First-principles data

Cu1 Ga6 Ti3 Zn2 [C2/m]
functional: HSE06 hybrid DFT
polycrystalline transverse sound velocity: 3.329 km s⁻¹
Debye characteristic temperature from elastic data: 447.0 K